Compound; Symmetry; Theory; Remark; Result
VHfSi2; Pmmm; PBEsol; doubtful: it includes the strain energy of another functional's geometry; ΔHf -0.4 eV atom⁻¹
Fe6Re6Eu; Immm; PBE+U; -; largest atomic spin magnetic moment 6.630 μ_B
CrLuB3C; Pbam; PBE; -; magnetization M 0.0 μ_B/atom
Co2CTe; Pmn21; PBE; -; volume per atom 13 Å³/atom